First-principles data

formula; case; functional; heat of adsorption [kJ/mol]
MFS-SiO2 (375 K, 8 bar); Cl2, no co-adsorbates; r²SCAN-D4; 34.3